According to r2SCAN+rVV10, Fm-3m Pt(100) on R-3 Pd20Te7(01-12) has a work of separation of 3.05 J/m², a shortest distance across of 2.50 Å and a contact potential of 1.10 eV. According to r2SCAN+rVV10, HfO2 (101) (P4_2/nmc) covered by Pt (111) (Fm-3m) (remark: this method failed a lab check: work of separation) has a work of separation of 1.36 J/m². At the r2SCAN+rVV10 level, Na2S (111) (Fm-3m) covered by Mg2Si (111) (Fm-3m) shows a work of separation of 0.968 J/m², a shortest distance across of 2.57 Å and an interface dipole of 1.85 eV. At the r²SCAN level, InAlP2 (110) contacted by Au shows an interface energy of 0.554 J/m². Measurements on the interface of Ge with GaP find a valence band offset of 0.8 eV (Ge's edge is the higher, Ge overlayer on f substrate, photoemission) and a conduction band offset of 0.77 eV (in size, (110) face, amorphous Ge on GaP(110), photoemission). According to r2SCAN+rVV10 with HSE06 band edges, Fd-3m Ge(110) on F-43m GaP(110) has a valence offset (film less substrate) of 1.23 eV and a conduction offset (film less substrate) of -0.313 eV. According to r2SCAN+rVV10, Ba3MgNb2O9 (11-20) (P-3m1) covered by W (110) (Pm-3n) has a shortest distance across of 1.94 Å and an interface dipole of 1.55 eV. At the r2SCAN+rVV10 with HSE06 band edges level, BaTiO3 (11-20) (R3m) grown on SnO2 (110) (P4_2/mnm), coincidence cell 3 shows a valence offset (film less substrate) of 0.303 eV and a conduction offset (film less substrate) of 1.12 eV. According to r2SCAN+rVV10 with HSE06 band edges, TiAl (001) (P4/mmm) on a RbCl (100) (Fm-3m) substrate, coincidence cell 2 (remark: this method failed a lab check: a barrier's change between two metals on one substrate) has an electron barrier of 1.12 eV and a hole barrier of 5.18 eV. According to r2SCAN+rVV10, CdF2 (110) (Fm-3m) covered by CdTe (110) (F-43m), coincidence cell 2 has a work of separation of 0.452 J/m², a shortest distance across of 2.19 Å and an interface dipole of 1.02 eV. At the r2SCAN+rVV10 level, Ag2SO4 (001) (Fddd) covered by Pb (111) (Fm-3m) (remark: this method failed a lab check: work of separation) shows a work of separation of 0.840 J/m². According to r2SCAN+rVV10 with HSE06 band edges, KLuS2 (10-14) (R-3m) grown on MoTe2 (0001) (P6_3/mmc) has a valence offset (film less substrate) of -0.303 eV and a conduction offset (film less substrate) of 1.77 eV. According to r2SCAN+rVV10 with HSE06 band edges, Au (111) (Fm-3m) on a Sm2O2Te (103) (I4/mmm) substrate (remark: this method failed a lab check: a barrier's change between two metals on one substrate; 4f levels left out) has an electron barrier of 1.19 eV and a hole barrier of 0.831 eV. At the r2SCAN+rVV10 level, P4/mmm BaNb4O6(001) on Pm-3m NbO(100) shows a work of separation of 4.04 J/m², a shortest distance across of 2.10 Å and a contact potential of -0.156 eV. According to r2SCAN+rVV10 with HSE06 band edges, Hf (0001) (P6_3/mmc) on a WO3 (001) (P4/nmm) substrate (remark: this method failed a lab check: a barrier's change between two metals on one substrate) has an electron barrier of -0.917 eV and a hole barrier of 2.58 eV. At the r2SCAN+rVV10 level, HfO2 (101) (P4_2/nmc) covered by HgCdTe2 (100) (P-4m2) [zincblende (110)] shows a work of separation of 0.523 J/m², a shortest distance across of 2.25 Å and an interface dipole of -0.0739 eV. At the r2SCAN+rVV10 with HSE06 band edges level, CoAl (110) (Pm-3m) on a CaSnO3 (001) (Pnma) substrate (remark: this method failed a lab check: a barrier's change between two metals on one substrate) shows an electron barrier of 0.182 eV and a hole barrier of 4.03 eV.